Calculated properties

α-cristobalite SiO₂(101) with 4.9 Q³ silanols/nm², Br atom (bonded to Zr; one of 4 alike) of intact adsorbed ZrBr4, coverage 0.61 × 10¹⁴ cm⁻² | r2SCAN ΔSCF on r2SCAN+rVV10 geometries (remark: not checked against measurements) | Br 3d5/2 binding energy shift relative to Br bonded to Zr in gas-phase ZrBr₄: -1.44 eV | Br 3d5/2 BE shift, initial-state part (reference: Br bonded to Zr in gas-phase ZrBr₄): -0.68 eV | Br 3d5/2 core-level shift minus its initial-state part, relative to Br bonded to Zr in gas-phase ZrBr₄: -0.76 eV